Computed values

- W on Se's site beside a vacancy of Se in the same plane in free-standing monolayer 2H-WSe2: dielectric-dependent range-separated hybrid r2SCAN q at EF = E_VBM + Eg/2 0.00 e, highest stable charge state 1 e, lower limit of the stable charge-state range -1 e
- bare Cu(111), reaction Ta(NMe2)5 → C10H29N5Ta* + H* (by C-H scission; Ta(NMe2)5 = pentakis(dimethylamido)tantalum) at a full inhibitor layer of acetic acid (bound by AcOH → C2H3O2* + ½ H2; 6.7 per nm²), less one molecule per cell,, 1.48 nm² cell, gas at 10 Pa: transition-state theory on r2SCAN+rVV10 (remark: not checked against measurements; assumes that the H is carried off; the inhibitors move aside, over an unknown barrier; with estimated vibrations) common logarithm of the net per-site reaction rate in s⁻¹ at 150 °C, competition from other reactions ignored -12.0, common logarithm of the net per-site reaction rate in s⁻¹ at 250 °C, competition from other reactions ignored -10.1, common logarithm of the net per-site reaction rate in s⁻¹ at 350 °C, competition from other reactions ignored -8.7
- amorphous phase of InGaZnO4 (270 K/ps quench), O atom (bonded to 1 In, 1 Ga and 2 Zn at 1.86 to 2.22 Å), no defects, quench #6: LAK on r2SCAN geometries (remark: such values missed their lab check; a learned potential made the glass) ¹⁷O C_Q 3.79 MHz
- Zn2SnO4 [P4122], Sb on Zn's site, on the 4c site with 4 O neighbours at a mean 1.99 Å: r2SCAN N_unpaired (q = +3) 0.0, N_unpaired (q = +2) 1, N_unpaired (q = +1) 0.0, Sb local moment for q = +2 (PAW sphere) 0.18 μB
- amorphous SiO2 with 4.1 OH per nm², gain peak (mostly the symmetric C-H stretch of CH3 bonded to O) in the infrared difference spectrum (after less before, reacting groups only, field normal to the surface, 20 cm-1 line width) of the step O-H* + SiPh(OMe)3 → O-SiPh(OMe)2* + MeOH, 1.5 nm² cell: r2SCAN+rVV10 (remark: not checked against measurements; one small patch, and a learned potential made the glass; the product may have lower forms) per-cell gain in infrared absorption intensity, given as that of one equally tall line 20 km/mol
- Si-Si cleavage by H2F3⁻(aq) in silicon modeled as the SiH3-SiH3 cluster, explicit solvation by 3 further H2O, 1 mol dm⁻³ etchant, by an associative mechanism: LC-ωPBE-D3(BJ)/SMD//B3LYP-D4 (remark: this method missed its lab check; the change with temperature is unreliable) lg(k/s⁻¹) per bond from Eyring theory at 80 °C and c(etchant) = 1 mol/L -4.3
- hydrogen interstitial (H_i) in amorphous In-Ga oxide with In:Ga = 1:2, simulation cell of 180 atoms, sample ID 5: HSE06 (relaxed in HSE06) + transition-state theory with r2SCAN prefactors (remark: a learned potential made the glass; the activation energy is too high, to judge by measurements) log10 diffusion coefficient (cm²/s) of the defect with charge +1 at T = 100 °C -18.3, log10 diffusion coefficient (cm²/s) of the defect with charge +1 at T = 200 °C -14.6, log10 diffusion coefficient (cm²/s) of the defect with charge +1 at T = 300 °C -12.1, log10 diffusion coefficient (cm²/s) of the defect with charge +1 at T = 400 °C -10.4
- Mo (110) surface, no adsorbates, etch step CHF3(g) → CHF2 (on 3 Mo) + F (on 3 Mo) (CHF3 breaking its C-F bond), surface unit cell of 1.12 nm²: r2SCAN+rVV10 F-C separation at the saddle point (bond broken in the reaction) 1.93 Å, lower bound on the barrier's imaginary frequency along the reaction coordinate at the transition state 484 1/cm